DFT results

compound; system; theory; remark; initial-state In 1s binding energy relative to the average for indium in the defect-free film [eV]; initial-state In 1s core-level binding energy shift relative to the same atom in the defect-free structure [eV]
amorphous In-Ga-Zn-O (In:Ga:Zn = 3:1:1); "In atom (bonded to 5 O; to 6 O without the defect; 2.64 Å from the defect) at an O vacancy (charge 0; the missing O was bonded to 3 In and 1 Ga; nearest metals In at 2.1 Å, In at 2.1 Å, Ga at 2.2 Å, In at 2.4 Å and In at 2.6 Å)"; r²SCAN; "not checked against measurements; a learned potential made the glass; it may ionize in a larger cell; with the core hole its sign may differ"; 0.56; 0.38